Simulation summary

| crystal | space group | case | theory | result |
|---|---|---|---|---|
| indium gallium aluminum selenide (InGaAl2Se6) | P1 | - | GGA-PBEsol | a 6.678 Å; lattice parameter b 6.733 Å; c 6.813 Å |
| Zr2Ag intermetallic | I4/mmm | (001) slab, 6.0 Å film | GGA-PBEsol | work function φ 3.8 eV |